Computed values

Q: What does DFT-r2SCAN give for COSe in R3m (remark: doubtful: it includes the strain energy of another functional's geometry)?
A: The formation enthalpy is -0.37 eV atom⁻¹.

Q: What does DFT-r2SCAN give for Fe6CoNi5 in P2/m (pressure: 6 GPa)?
A: The density of states N(E) averaged over approximately E_F ± 0.4 eV is 0.641 states/eV per atom, the spin polarization around the Fermi energy is -58.36 % and the highest spin moment of any atom is 2.806 μB.

Task: estimate the MACE-MPA-0 (machine-learned potential) result for Ru6In5Sn in Cmmm (+2% biaxial (001) strain at constant perpendicular cell length).
Answer: elastic strain energy 13.10 meV atom⁻¹ and avg. in-plane stress (+ = tension) 5.860 GPa

Q: What does DFT-r2SCAN give for AuCuZn2 in Pmmn (-2.4% biaxial strain in the (001) plane) (remark: without LO-TO splitting)?
A: The highest Γ-point phonon frequency is 217 cm^-1.